Relaxed structures from a DFT study of BAs (F-43m); in biaxial tension in (111)

They can include metastable forms, forms that only their symmetry keeps from distorting, and reference structures, such as a clean host or a free molecule. Many lattices were held, and may come from another functional.

The crystal (BAs), relaxed in r2SCAN with its biaxial tensile strain held at 0.8% and its other strains free:
{"group": "R3m", "cell": {"a": 3.411, "c": 8.277}, "sites": [["As", "3a", 0, 0, 0.2502], ["B", "3a", 0, 0, 0.9998]]}

The crystal (BAs), relaxed in r2SCAN with its biaxial tensile strain held at 2% and its other strains free:
{"group": "R3m", "cell": {"a": 3.452, "c": 8.257}, "sites": [["As", "3a", 0, 0, 0.2506], ["B", "3a", 0, 0, 0.9994]]}

The crystal (BAs), relaxed in r2SCAN with its biaxial tensile strain held at 4% and its other strains free:
{"group": "R3m", "cell": {"a": 3.52, "c": 8.228}, "sites": [["As", "3a", 0, 0, 0.2511], ["B", "3a", 0, 0, 0.9989]]}

The crystal (BAs), relaxed in r2SCAN with its biaxial tensile strain held at 6% and its other strains free:
{"group": "R3m", "cell": {"a": 3.587, "c": 8.201}, "sites": [["As", "3a", 0, 0, 0.2514], ["B", "3a", 0, 0, 0.9986]]}

The crystal (BAs), relaxed in r2SCAN with its biaxial tensile strain held at 8% and its other strains free:
{"group": "R3m", "cell": {"a": 3.655, "c": 8.176}, "sites": [["As", "3a", 0, 0, 0.2517], ["B", "3a", 0, 0, 0.9983]]}

The crystal (BAs), relaxed in r2SCAN with its biaxial tensile strain held at 10% and its other strains free:
{"group": "R3m", "cell": {"a": 3.723, "c": 8.153}, "sites": [["As", "3a", 0, 0, 0.2519], ["B", "3a", 0, 0, 0.9981]]}

The crystal (BAs), relaxed in r2SCAN with its biaxial tensile strain held at 12% and its other strains free:
{"group": "R3m", "cell": {"a": 3.79, "c": 8.131}, "sites": [["As", "3a", 0, 0, 0.2522], ["B", "3a", 0, 0, 0.9978]]}

The crystal (BAs), relaxed in r2SCAN with its biaxial tensile strain held at 14% and its other strains free:
{"group": "R3m", "cell": {"a": 3.858, "c": 8.108}, "sites": [["As", "3a", 0, 0, 0.2523], ["B", "3a", 0, 0, 0.9977]]}

The crystal (BAs), relaxed in r2SCAN with its biaxial tensile strain held at 16% and its other strains free:
{"group": "R3m", "cell": {"a": 3.926, "c": 8.089}, "sites": [["As", "3a", 0, 0, 0.2524], ["B", "3a", 0, 0, 0.9976]]}

The crystal (BAs), relaxed in r2SCAN with its biaxial tensile strain held at 20% and its other strains free:
{"group": "R3m", "cell": {"a": 4.061, "c": 8.043}, "sites": [["As", "3a", 0, 0, 0.2526], ["B", "3a", 0, 0, 0.9974]]}

The crystal (BAs), relaxed in r2SCAN with its biaxial tensile strain held at 22% and its other strains free:
{"group": "R3m", "cell": {"a": 4.129, "c": 8.016}, "sites": [["As", "3a", 0, 0, 0.2527], ["B", "3a", 0, 0, 0.9973]]}

The crystal (BAs), relaxed in r2SCAN with its biaxial tensile strain held at 24% and its other strains free:
{"group": "R3m", "cell": {"a": 4.196, "c": 7.989}, "sites": [["As", "3a", 0, 0, 0.2528], ["B", "3a", 0, 0, 0.9972]]}

The crystal (BAs), relaxed in r2SCAN with its biaxial tensile strain held at 18% and its other strains free:
{"group": "R3m", "cell": {"a": 3.993, "c": 8.064}, "sites": [["As", "3a", 0, 0, 0.2525], ["B", "3a", 0, 0, 0.9975]]}

The crystal (BAs), relaxed in PBEsol with its biaxial tensile strain held at 0.8% and its other strains free:
{"group": "R3m", "cell": {"a": 3.398, "c": 8.241}, "sites": [["As", "3a", 0, 0, 0.2503], ["B", "3a", 0, 0, 0.9997]]}

The crystal (BAs), relaxed in PBEsol with its biaxial tensile strain held at 2% and its other strains free:
{"group": "R3m", "cell": {"a": 3.438, "c": 8.218}, "sites": [["As", "3a", 0, 0, 0.2507], ["B", "3a", 0, 0, 0.9993]]}

The crystal (BAs), relaxed in PBEsol with its biaxial tensile strain held at 4% and its other strains free:
{"group": "R3m", "cell": {"a": 3.505, "c": 8.186}, "sites": [["As", "3a", 0, 0, 0.2513], ["B", "3a", 0, 0, 0.9987]]}

The crystal (BAs), relaxed in PBEsol with its biaxial tensile strain held at 6% and its other strains free:
{"group": "R3m", "cell": {"a": 3.573, "c": 8.155}, "sites": [["As", "3a", 0, 0, 0.2517], ["B", "3a", 0, 0, 0.9983]]}

The crystal (BAs), relaxed in PBEsol with its biaxial tensile strain held at 8% and its other strains free:
{"group": "R3m", "cell": {"a": 3.64, "c": 8.127}, "sites": [["As", "3a", 0, 0, 0.2521], ["B", "3a", 0, 0, 0.9979]]}

The crystal (BAs), relaxed in PBEsol with its biaxial tensile strain held at 10% and its other strains free:
{"group": "R3m", "cell": {"a": 3.708, "c": 8.101}, "sites": [["As", "3a", 0, 0, 0.2524], ["B", "3a", 0, 0, 0.9976]]}

The crystal (BAs), relaxed in PBEsol with its biaxial tensile strain held at 12% and its other strains free:
{"group": "R3m", "cell": {"a": 3.775, "c": 8.077}, "sites": [["As", "3a", 0, 0, 0.2527], ["B", "3a", 0, 0, 0.9973]]}

The crystal (BAs), relaxed in PBEsol with its biaxial tensile strain held at 14% and its other strains free:
{"group": "R3m", "cell": {"a": 3.842, "c": 8.052}, "sites": [["As", "3a", 0, 0, 0.2529], ["B", "3a", 0, 0, 0.9971]]}

The crystal (BAs), relaxed in PBEsol with its biaxial tensile strain held at 16% and its other strains free:
{"group": "R3m", "cell": {"a": 3.91, "c": 8.03}, "sites": [["As", "3a", 0, 0, 0.2531], ["B", "3a", 0, 0, 0.9969]]}

The crystal (BAs), relaxed in PBEsol with its biaxial tensile strain held at 18% and its other strains free:
{"group": "R3m", "cell": {"a": 3.977, "c": 8.005}, "sites": [["As", "3a", 0, 0, 0.2532], ["B", "3a", 0, 0, 0.9968]]}

The crystal (BAs), relaxed in PBEsol with its biaxial tensile strain held at 22% and its other strains free:
{"group": "R3m", "cell": {"a": 4.112, "c": 7.948}, "sites": [["As", "3a", 0, 0, 0.2537], ["B", "3a", 0, 0, 0.9963]]}

The crystal (BAs), relaxed in PBEsol with its biaxial tensile strain held at 24% and its other strains free:
{"group": "R3m", "cell": {"a": 4.18, "c": 7.913}, "sites": [["As", "3a", 0, 0, 0.2538], ["B", "3a", 0, 0, 0.9962]]}

The crystal (BAs), relaxed in PBEsol with its biaxial tensile strain held at 20% and its other strains free:
{"group": "R3m", "cell": {"a": 4.045, "c": 7.976}, "sites": [["As", "3a", 0, 0, 0.2535], ["B", "3a", 0, 0, 0.9965]]}

The crystal (BAs), relaxed in RPBE with its biaxial tensile strain held at 0.8% and its other strains free:
{"group": "R3m", "cell": {"a": 3.449, "c": 8.369}, "sites": [["As", "3a", 0, 0, 0.2502], ["B", "3a", 0, 0, 0.9998]]}

The crystal (BAs), relaxed in RPBE with its biaxial tensile strain held at 2% and its other strains free:
{"group": "R3m", "cell": {"a": 3.49, "c": 8.35}, "sites": [["As", "3a", 0, 0, 0.2506], ["B", "3a", 0, 0, 0.9994]]}

The crystal (BAs), relaxed in RPBE with its biaxial tensile strain held at 4% and its other strains free:
{"group": "R3m", "cell": {"a": 3.559, "c": 8.325}, "sites": [["As", "3a", 0, 0, 0.251], ["B", "3a", 0, 0, 0.999]]}

The crystal (BAs), relaxed in RPBE with its biaxial tensile strain held at 6% and its other strains free:
{"group": "R3m", "cell": {"a": 3.627, "c": 8.299}, "sites": [["As", "3a", 0, 0, 0.2513], ["B", "3a", 0, 0, 0.9987]]}

The crystal (BAs), relaxed in RPBE with its biaxial tensile strain held at 8% and its other strains free:
{"group": "R3m", "cell": {"a": 3.696, "c": 8.276}, "sites": [["As", "3a", 0, 0, 0.2516], ["B", "3a", 0, 0, 0.9984]]}

The crystal (BAs), relaxed in RPBE with its biaxial tensile strain held at 10% and its other strains free:
{"group": "R3m", "cell": {"a": 3.764, "c": 8.253}, "sites": [["As", "3a", 0, 0, 0.2518], ["B", "3a", 0, 0, 0.9982]]}

The crystal (BAs), relaxed in RPBE with its biaxial tensile strain held at 12% and its other strains free:
{"group": "R3m", "cell": {"a": 3.833, "c": 8.235}, "sites": [["As", "3a", 0, 0, 0.252], ["B", "3a", 0, 0, 0.998]]}

The crystal (BAs), relaxed in RPBE with its biaxial tensile strain held at 14% and its other strains free:
{"group": "R3m", "cell": {"a": 3.901, "c": 8.216}, "sites": [["As", "3a", 0, 0, 0.2521], ["B", "3a", 0, 0, 0.9979]]}

The crystal (BAs), relaxed in RPBE with its biaxial tensile strain held at 16% and its other strains free:
{"group": "R3m", "cell": {"a": 3.969, "c": 8.198}, "sites": [["As", "3a", 0, 0, 0.2521], ["B", "3a", 0, 0, 0.9979]]}

The crystal (BAs), relaxed in RPBE with its biaxial tensile strain held at 20% and its other strains free:
{"group": "R3m", "cell": {"a": 4.106, "c": 8.155}, "sites": [["As", "3a", 0, 0, 0.2523], ["B", "3a", 0, 0, 0.9977]]}

The crystal (BAs), relaxed in RPBE with its biaxial tensile strain held at 22% and its other strains free:
{"group": "R3m", "cell": {"a": 4.175, "c": 8.133}, "sites": [["As", "3a", 0, 0, 0.2523], ["B", "3a", 0, 0, 0.9977]]}

The crystal (BAs), relaxed in RPBE with its biaxial tensile strain held at 24% and its other strains free:
{"group": "R3m", "cell": {"a": 4.243, "c": 8.108}, "sites": [["As", "3a", 0, 0, 0.2524], ["B", "3a", 0, 0, 0.9976]]}

The crystal (BAs), relaxed in RPBE with its biaxial tensile strain held at 18% and its other strains free:
{"group": "R3m", "cell": {"a": 4.038, "c": 8.177}, "sites": [["As", "3a", 0, 0, 0.2522], ["B", "3a", 0, 0, 0.9978]]}
